Simulation summary

With HSE06, we obtain for a Mg substitutional on B neighboring B on the N site in hexagonal BN (at the measured lattice, charge +2, spin 1/2, about Cs symmetry, nucleus: B with 3 N at 1.43 to 1.54 Å, 2.45 Å from the atom with the most spin) an e²qQ/h for ¹¹B of 3.58 MHz, an EFG asymmetry parameter η of 0.51, a site spin magnetisation (Voronoi-cell integration) of 0.037 electrons, an atomic s spin population ρ$_{s}$ (PAW sphere) of 0.002 electrons and a local p-channel spin population (PAW-sphere projection) of 0.007 electrons.